LAK + Landauer transport run on Σ53 (6-41)[11-2] symmetric tilt grain boundary in bcc W (remark: the same calculation in r2SCAN missed its lab check) finished: specific resistance = 1.54 fΩ m², average electron reflection coefficient = 52.8 %, G/A (Landauer) = 0.3427 ×10¹⁵ S/m²
r2SCAN + Landauer transport run on the Σ11 (113)[1-10] symmetric tilt grain boundary in CsCl-type RuAl (remark: this method missed its lab check on pure metals' clean boundaries) finished: specific resistance = 0.615 fΩ m², average electron reflection coefficient = 45.1 %, G/A (Landauer) = 0.7332 ×10¹⁵ S/m²
PBEsol + Landauer transport run on asymmetric 52.2° grain boundary (3 -4 0)/(2 -11 10) (Σ75) in CsCl-type IrAl (remark: the same calculation in r2SCAN missed its lab check on pure metals' clean boundaries; a form of nearly equal energy has another resistance; may not be converged) finished: specific resistance = 8.80 fΩ m², average electron reflection coefficient = 74.1 %, G/A (Landauer) = 0.08425 ×10¹⁵ S/m²
r2SCAN + Landauer transport run on Σ77 (8-23)[11-2] symmetric tilt grain boundary in fcc Al (remark: this method missed its lab check) finished: specific resistance = 0.294 fΩ m², average electron reflection coefficient = 29.7 %, G/A (Landauer) = 1.011 ×10¹⁵ S/m²